Simulation summary

## HfNa2Te3 (C2/m)
r2SCAN+rVV10 results
shear modulus: 21 GPa
Young's modulus: 51 GPa

## TiCd3 (P63/mmc)
r2SCAN results
shear modulus: 20 GPa
Young's modulus: 56 GPa

## ZrN (zirconium mononitride) (P63/mmc)
LDA results
shear modulus: 182 GPa
Young's modulus: 450 GPa
experiment: ZrN (cubic rocksalt, Fm-3m): shear modulus 157 GPa; ZrN (fcc, Fm-3m): Young's modulus 510 GPa

## Ta7N9 (C2/m)
r2SCAN results
shear modulus: 180 GPa
Young's modulus: 453 GPa

## TiPd (Pnma)
r2SCAN results
shear modulus: 52 GPa
Young's modulus: 141 GPa

## Cd2Sb2AsI (C2/c)
r2SCAN+rVV10 results
shear modulus: 19 GPa
Young's modulus: 48 GPa

## Cs8N22O2 (Pmm2)
r2SCAN results
shear modulus: 6 GPa
Young's modulus: 17 GPa

## LuZrBe2Si2 (P-3m1)
r2SCAN results
shear modulus: 108 GPa
Young's modulus: 250 GPa

## KBC7 (P6/mmm)
r2SCAN results
shear modulus: 63 GPa
Young's modulus: 156 GPa

## LaAl2 (lanthanum dialuminide) (P6/mmm)
r2SCAN results
shear modulus: 49 GPa
Young's modulus: 116 GPa

## Sn3CaNaGeAs4 (R3m)
r2SCAN+rVV10 results
shear modulus: 33 GPa
Young's modulus: 80 GPa

## Cs5As3O10 (P41212)
r2SCAN results
shear modulus: 14 GPa
Young's modulus: 35 GPa

## Ba4SiTeSe (I212121)
r2SCAN+rVV10 results
shear modulus: 18 GPa
Young's modulus: 46 GPa

## BaSnO3 (barium tin oxide) (P63/mmc)
r2SCAN results
shear modulus: 61 GPa
Young's modulus: 155 GPa
experiment: BaSnO3 (Pm-3m): shear modulus 99.9 GPa (ceramic, 298 K, 95% dense); BaSnO3 (cubic, Pm-3m): Young's modulus 244 GPa (ceramic)

## Al3RuO6 (R32)
r2SCAN results
shear modulus: 147 GPa
Young's modulus: 371 GPa

## NiCaP2O7 (P21/c)
r2SCAN+U results
shear modulus: 45 GPa
Young's modulus: 113 GPa

## Ga3Ni3Ge2 (R3m)
r2SCAN results
shear modulus: 59 GPa

## In5ZnMg6 (P2/m)
r2SCAN results
shear modulus: 21 GPa
Young's modulus: 54 GPa

## Pt23Ti3Mg2 (Pmmm)
r2SCAN results
shear modulus: 94 GPa
Young's modulus: 250 GPa

## Ta7Hf2KC9 (P4/mmm)
r2SCAN results
shear modulus: 101 GPa
Young's modulus: 258 GPa

## KAlSi3O8 (P-1)
PBEsol results
shear modulus: 28 GPa
Young's modulus: 73 GPa
experiment: shear modulus 28.1 GPa (microcline, 298 K, Voigt-Reuss-Hill average); KAlSi3O8 (orthoclase, C2/m): Young's modulus 63 GPa (natural mineral)

## Ti9CsN12 (C2/m)
r2SCAN+rVV10 results
shear modulus: 47 GPa
Young's modulus: 122 GPa

## Sc2LaO4 (Cmcm)
r2SCAN results
shear modulus: 88 GPa
Young's modulus: 225 GPa

## Ru2WTa4Mg4Na (P4/mmm)
r2SCAN results
shear modulus: 45 GPa
Young's modulus: 113 GPa

## Ga2CoSc3 (P4/mmm)
r2SCAN results
shear modulus: 57 GPa
Young's modulus: 142 GPa

## Hg11Te12 (P-42m)
r2SCAN+rVV10 results
shear modulus: 9 GPa
Young's modulus: 25 GPa

## Sc2ZrCo3Si3 (Pnma)
r2SCAN results
shear modulus: 90 GPa
Young's modulus: 223 GPa

## W2O5 (ditungsten pentoxide) (C2/c)
r2SCAN+U results
shear modulus: 75 GPa
Young's modulus: 193 GPa

## ZnTiN2 (zinc titanium nitride) (Cc)
r2SCAN+rVV10 results
shear modulus: 59 GPa
Young's modulus: 159 GPa

## Ag2MoO5 (P-1)
r2SCAN+U results
shear modulus: 13 GPa
Young's modulus: 36 GPa

## Ti3TaAl8 (Imm2)
r2SCAN results
shear modulus: 91 GPa
Young's modulus: 219 GPa

## Ir20Y23 (P-3m1)
r2SCAN results
shear modulus: 50 GPa
Young's modulus: 130 GPa